CuPt-ordered InGaSb2 (R3m), (11-20) surface, 6.6 Å film; PBE+D3(BJ) (remark: doubtful); density of states within about 0.2 eV of the Fermi level: 0.077 states/eV per atom
cubic BaO$_{6}$PbS(110) surface (F$\bar{4}$3m), 8.8 Å film; DFT-PBE (remark: doubtful: the cell's symmetry or starting geometry may have kept it from a lower structure); mean distance to the nearest neighbour: 1.856 Å; distance between the film's outermost nuclei: 7.938 Å; shortest distance between two atoms: 1.597 Å